Calculated properties

the gas-phase reaction TiF4(NH3) → TiF4 + NH3
functional: r²SCAN-D4//PBE0-D3(BJ)
remark: not checked against measurements
bond dissociation enthalpy at 298 K: 74.8 kJ/mol

atomic O adsorbed on GaN(0001), with three F for every four top Ga atoms, coverage 0.95 per nm²
functional: r²SCAN+rVV10
remark: the slab has an unscreened polarization field; a bond of the surface opens
deformation energy of the surface: 1.40 eV
interaction energy of the deformed adsorbate and surface: -4.32 eV
nonlocal dispersion term of the adsorption energy: -0.14 eV
zero-point energy change on adsorption: 0.08 eV
highest harmonic wavenumber of the adsorbate: 833 cm-1

amorphous InGaZnO4 quenched at 3 K/ps, In atom (neighbours O at 2.05, 2.09, 2.12, 2.18 and 2.19 Å; nearest metal In at 3.08 Å; 2.38 Å from the defect) at an O vacancy (charge +2; the missing O was bonded to 2 In, 1 Ga and 1 Zn; nearest metals In at 2.4 Å, In at 2.5 Å, Zn at 2.5 Å, Ga at 2.9 Å and Ga at 3.4 Å)
functional: LAK ΔSCF on r²SCAN geometries
remark: not checked against measurements; a learned potential made the glass; without the cell's charged background, about 0.2 eV higher per unit of positive charge
core-level In 3d binding-energy shift (relative to its element's mean in the defect-free film): 0.42 eV

a-Ga-Zn-O (cation ratio Ga:Zn = 1:2), Zn atom (with a share of the trapped electrons; neighbours O at 1.95, 1.99 and 2.17 Å; nearest metal Zn at 2.49 Å; 1.84 Å from the defect) at an O vacancy (charge 0; the missing O was bonded to 4 Zn; nearest metals Zn at 1.5 Å, Zn at 1.5 Å, Zn at 1.8 Å, Ga at 2.9 Å and Zn at 3.0 Å)
functional: LAK on r²SCAN geometries
remark: such values missed their lab check; a learned potential made the glass
quadrupole coupling C_Q of ⁶⁷Zn: 22.7 MHz
field-gradient asymmetry η: 0.18

β-Si3N4(0001) with 6.0 OH and 6.0 NH per nm², reaction N-H* + HfI4 → N-HfI3* + HI, 1.50 nm² cell
functional: rev-vdW-DF2//r²SCAN+rVV10
remark: not checked against measurements; other bonds change too; the slab has a lower form
reaction energy (from the separated reactants to the adsorbed products): 0.16 eV
reaction energy (from the separated reactants to the separated products): 0.50 eV
desorption energy of the gaseous product: 0.34 eV

o-HfO2 (Pca2₁, polar), (101) film at +3% biaxial strain, single domain, axis 1 the long one and 3 along the polarization as counted from fluorite
functional: r²SCAN
remark: not checked against measurements
elastic constant C44: 80 GPa
elastic constant C55: 2 GPa
elastic constant C66: 97 GPa

the gas-phase dissociative electron attachment e⁻ + SiCl2(thf) → SiCl(thf) + Cl⁻, thf: tetrahydrofuran
functional: ωB97M-V//ωB97X-D3(BJ)
remark: not checked against measurements
thermochemical threshold energy at 0 K: 0.97 eV

alpha-cristobalite SiO2 (101) surface bearing 4.9 F per square nanometre, ligand transfer F* + AlCl(CH3)2 → Cl* + AlF(CH3)2, which hands Cl to a top Si atom (originally bonded to 3 O and 1 F), 1.63 nm² cell
functional: r²SCAN+rVV10
remark: this method missed its lab check on barriers; a higher saddle may lie on the way; the saddle covers only part of the step
activation barrier (from the adsorbed state): 0.74 eV
transition-state energy (relative to the separated reactants): 0.14 eV
overall barrier (largest rise from any state to a later one, desorption included): 0.91 eV

gaseous Al(N(CH3)2)(C2H5)2, 10 Pa in 100 Pa of N2
functional: unimolecular rate theory on CCSD(T)//PBE0-D3(BJ)
remark: the same calculation in ωB97M-V missed its lab check on main-group rates
log10 of the total one-step unimolecular decomposition rate in s⁻¹ (100 °C): -10.1
log10 of the total one-step unimolecular decomposition rate in s⁻¹ (200 °C): -5.2
log10 of the total one-step unimolecular decomposition rate in s⁻¹ (300 °C): -1.9
log10 of the total one-step unimolecular decomposition rate in s⁻¹ (400 °C): 0.3
temperature at which the total one-step unimolecular decomposition rate reaches 0.01 s⁻¹: 300 °C

missing O atom with N added, near the boundary of amorphous Al2O3 on amorphous InGa3Zn2O8, 5.2 Å into the amorphous Al2O3 from interface 1
functional: r²SCAN
remark: one site in one model; shallow levels aren't counted
stable charge with the Fermi level at the VBM of amorphous InGa3Zn2O8: 3 e
stable charge with the Fermi level at the CBM of amorphous InGa3Zn2O8: -1 e

LaRh3B2 in P6/mmm, r2SCAN structure
functional: r²SCAN + SOC
ballistic conductance per area (across the (0001) plane): 1.07 ×10¹⁵ S/m²
ballistic conductance per area (across the (10-10) plane): 0.420 ×10¹⁵ S/m²
ballistic conductance per area (across the (11-20) plane): 0.424 ×10¹⁵ S/m²
ballistic conductance per area (across the (10-11) plane): 0.932 ×10¹⁵ S/m²

Ti-doped monoclinic HfO2 (P21/c) with 6.25% of cation sites substituted, clamped to the polar phase's (111) plane at +1% biaxial strain, in its own lowest orientation, one quasi-random Hf30Ti2O64 cell
functional: HSE06 on r²SCAN+rVV10 geometries
remark: not checked against measurements; the monoclinic phase is strongly distorted
energy relative to the polar Pca21 film: 0.6 meV per formula unit

cubic BN, Ti_i defect, in the lowest form on its migration path
functional: HSE
remark: a rival form or path lies close; not checked against measurements
relaxation volume (charge +2, Fermi level at the valence band top): 19.2 Å³
relaxation volume (charge +2, Fermi level at the conduction band bottom): 20.2 Å³

SiH2(NEt2)2 adsorbed on fluorinated wurtzite ZnO(10-10), with 11.9 F per nm², coverage 0.50 per nm², intact
functional: ωB97M-V//r²SCAN+rVV10
remark: not checked against measurements; the surface is metastable, as it has a lower form; a bond of the surface opens
adsorption energy (negative if bound): -1.68 eV

the reaction Ru(cymene)(tmm)* + O* → Ru(cymene)* + CH2C(CH2)CH2O* on Ru(0001), cymene: p-cymene, tmm: trimethylenemethane
functional: RPBE//rev-vdW-DF2
remark: this method puts whole depositions too far uphill
reaction energy (each species adsorbed separately): -1.97 eV

adsorbed C atom on Mo(110)
functional: rev-vdW-DF2
remark: this method missed its lab check
formation energy (against CH4(g) and H2(g)): 0.87 eV

α-AlF3(11-20), reaction AlCl3* → Al vacancy + AlCl3(g) at a top Al atom (originally bonded to 5 F), 1.39 nm² cell
functional: HSE06-D3(BJ)//r²SCAN+rVV10
remark: not checked against measurements; a state may be metastable
desorption energy of the etch product: 2.62 eV

AlN, Au_Al defect, charge +1, 3 unpaired electrons, no free-carrier scattering, averaged over directions
functional: HSE06 (partly with r²SCAN force constants) + T-matrix and Boltzmann transport
remark: the same calculation in r2SCAN missed its lab check on dopants that give free carriers; the defect's scattering is probably a little low; leaves out scattering by the defect's spin or reorientation; from a small supercell, whose images affect the defect strongly
threshold defect concentration (lowering the lattice thermal conductivity at 300 K by 10%): 1.9e+18 cm⁻³
threshold defect concentration (lowering the lattice thermal conductivity at 300 K by 50%): 4.2e+19 cm⁻³

O-vacancy defect near the interface of an amorphous Al2O3 film on amorphous SiO2, 2.1 Å into the amorphous Al2O3 from interface 1, at a site bonded to 3 Al
functional: HSE
remark: one site in one model; a metastable level; this method missed its lab check; includes rebonding
vertical level above valence band of amorphous Al2O3 (charge +1 to 0): 5.39 eV
relaxation energy after the vertical transition (charge +1 to 0): 2.03 eV
vertical level above valence band of amorphous Al2O3 (charge 0 to +1): 1.40 eV
relaxation energy after the vertical transition (charge 0 to +1): 1.96 eV
mass-weighted displacement ΔQ between the charge states (+1/0): 11.0 amu^½ Å

aqueous cleavage of the Si-O bond of SiH(SiH3)2-OH (a cluster model of silicon) by HF with H3O⁺, 3 further explicit waters, etchant at 1 mol/L, its parts already together, associative path
functional: B3LYP-D4/C-PCM
remark: this method missed its lab check
Gibbs energy rise at 25 °C (between the two points that set ωB97M-V's barrier): 48.4 kJ/mol

In(CH3)3 + AlCl3 → In(CH3)2Cl + Al(CH3)Cl2 (gas-phase ligand exchange)
functional: ωB97M-V//ωB97X-D3(BJ)
remark: not checked against measurements
reaction enthalpy at 298 K: -25.5 kJ/mol
Gibbs energy of reaction at 100 °C and 1 bar: -28.2 kJ/mol
Gibbs energy of reaction at 200 °C and 1 bar: -28.9 kJ/mol
Gibbs energy of reaction at 300 °C and 1 bar: -29.5 kJ/mol
Gibbs energy of reaction at 400 °C and 1 bar: -30.2 kJ/mol

the aqueous half-reaction [Fe(C2H3O2)(H2O)5]²⁺ + e⁻ ⇌ [Fe(C2H3O2)(H2O)5]⁺, ligand, in any protonation state: acetate
functional: r²SCAN-D4/SMD//B3LYP-D4 with 12 explicit outer waters
remark: the method's mean absolute error on like measurements is 0.30 V
standard reduction potential vs SHE: 0.31 V

AlAs in F-43m, cubic, Sn on Al's site at the intrinsic stacking fault on (111), charge +1
functional: r²SCAN
Bader charge of Sn (on the site nearest the fault plane): 0.87 e
distance from Sn to its nearest atom (on the site nearest the fault plane): 2.604 Å
Bader charge of Sn (far from the fault): 0.86 e
distance from Sn to its nearest atom (far from the fault): 2.603 Å

Cu–Rb pair (neutral atoms, isolated), lowest electronic state found, relative to the separate atoms
functional: scalar-relativistic Hartree-Fock
remark: not checked against measurements
interaction energy (2 Å apart): 3.046 eV
interaction energy (2.2 Å apart): 1.767 eV
interaction energy (2.4 Å apart): 0.997 eV